Computed values

- α-Bi2O3 (space group P21/c): derived from HSE06, and from the Bethe-Salpeter equation (on r²SCAN's bands, from G0W0's gap), with any spin-orbit correction spin-orbit-corrected transition energy of the lowest dipole-allowed exciton 3.14 eV
- orthorhombic ZnBeO2 (space group Pna2_1, No. 33): r²SCAN net spin moment 0.00 μB/atom
- hcp Pr (space group P63/mmc): r²SCAN (remark: 4f moments left out) net spin moment 0.00 μB/atom
- tetragonal Hg3BeS4 (space group I-42m, No. 121): r²SCAN, quasi-harmonic to first order r²SCAN orientation-averaged coefficient of linear thermal expansion at room temperature 6.6 10⁻⁶/K, mean linear CTE (300–1000 K, r2SCAN) 7.6 10⁻⁶/K, r2SCAN-calculated mean Grüneisen constant at room temperature 0.78, thermal pressure coefficient αK_T at room temperature calculated with r²SCAN 1.29 MPa/K